First-principles data

formula, system, theory, remark, result
V_Se with an added O in the near-interface region of amorphous Al2O3 on a WSe2 monolayer, 1.6 Å into the monolayer WSe2 from interface 1, r2SCAN+rVV10, one site in one model; includes a wider rearrangement of the stack; an unsure charge correction; not checked against measurements, binding energy (positive if bound) relative to a free O atom (charge -2 before and after) 7.57 eV; binding energy (positive if bound) relative to a free O atom (Fermi level at the CBM of monolayer WSe2) 7.31 eV
a regular Si-Si bond with added O near the interface of SiO2 on Si(001), 0.2 Å into the amorphous SiO2 from interface 2, HSE06, one site in one model; not checked against measurements, binding energy (positive if bound) relative to a free O atom (charge 0 before and after) 6.76 eV; binding energy (positive if bound) relative to a free O atom (Fermi level at the VBM of Si) 6.76 eV; binding energy (positive if bound) relative to a free O atom (Fermi level at mid-gap of Si) 6.76 eV; binding energy (positive if bound) relative to a free O atom (Fermi level at the CBM of Si) 6.76 eV
Ga dangling bond (backed by two As and one O) with added O near the interface of Al2O3 on cation-terminated In0.5Ga0.5As(001), "0.4 Å into the In0.5Ga0.5As from interface 1, the upper cation-terminated (001) face of In0.5Ga0.5As against Al2O3", HISS, "one site in one model; the site was built around H, so may be tight; a lower structure may be missing; the passivant also bonds to other atoms; includes a wider rearrangement of the stack; not checked against measurements", binding energy (positive if bound) relative to a free O atom (charge -1 before and after) 5.54 eV; binding energy (positive if bound) relative to a free O atom (Fermi level at the CBM of In0.5Ga0.5As) 5.03 eV